{"compound": "LaTiPt2Zn", "space_group": "#119", "system": "+0.75% equibiaxial strain in (100)", "method": "GGA-PBEsol", "calculated Eg [eV]": 0.00}
{"compound": "Mg6ZrO8", "space_group": "Fm-3m", "method": "evGW@r2SCAN", "calculated Eg [eV]": 7.76}
{"compound": "HfZrO4 (hafnium zirconate)", "space_group": "#115", "method": "B3PW91", "calculated Eg [eV]": 6.23}
{"compound": "SnSi2Ge3", "space_group": "#156", "method": "HSE", "calculated Eg [eV]": 0.00}
{"compound": "In5AlP4As2", "space_group": "P3m1", "method": "r2SCAN50", "calculated Eg [eV]": 3.68}
{"compound": "CaLaS2", "space_group": "#123", "method": "TM", "calculated Eg [eV]": 0.00}
{"compound": "LuZrTi2P2", "space_group": "#107", "system": "-0.75% equibiaxial strain in (001)", "method": "r²SCAN", "calculated Eg [eV]": 0.00}
{"compound": "Al2Tl2SSe3", "space_group": "#156", "system": "-2% equibiaxial strain in (0001)", "method": "evGW0@r2SCAN", "calculated Eg [eV]": 0.41}